Simulation summary

When sternbergite (AgFe2S3) in Cmce is calculated with r2SCAN, the largest atomic moment is 3.21 μB, the magnetisation is 0.00 T and the lead of parallel spins over the best other order is -400 meV per magnetic atom. We ran r2SCAN on Ga$_2$GeO$_5$ in C2/m, #12 and found that its shear modulus is 66 GPa and its Young's modulus is 171 GPa. When Ba$_3$Mn$_2$O$_8$ in R$\bar{3}$m, #166 is calculated with r2SCAN+U, the computed band gap is 2.12 eV. We ran r2SCAN on Ca2AuN in Cmcm and found that its density is 6.16 g/cm³, its energy above competing phases is -39 meV/atom, its cohesive energy is 4.02 eV/atom and its states at Fermi level is 0.07 per eV per atom. When Sc4Nb5C4N5 in P-3m1 is calculated with isotropic Eliashberg theory in PBEsol, the superconducting temperature by isotropic Eliashberg theory is 9.4 K. When 2H-LiTaSe$_2$ in P6$_3$/mmc, #194 (temperature: 300, bands: hse06, carriers: holes, doping: 19) is calculated with AMSET without the carriers' screening of phonons (r2SCAN's bands fitted to HSE06's, with spin-orbit coupling), the Seebeck coefficient with 10¹⁹ holes per cm³ at 300 K by AMSET is 308 μV/K, the peak power factor with holes at 300 K by AMSET is 17.8 μW/(cm K²), the peak power factor with holes at 300 K by AMSET along the best axis is 24.4 μW/(cm K²), the ratio of the best axis's peak power factor with holes at 300 K by AMSET to the worst axis's at that doping is 5.2 and the peak figure of merit with holes at 300 K for an assumed lattice is 0.42. When La$_3$Ru$_8$B$_6$ in Fmmm, #69 is calculated with r2SCAN, the volume is 14.0 Å³/atom. When Si$_3$C$_4$P in P$\bar{4}$3m, #215 is calculated with time-dependent LDA, the main peak of electron energy loss by TDDFT is 23.2 eV.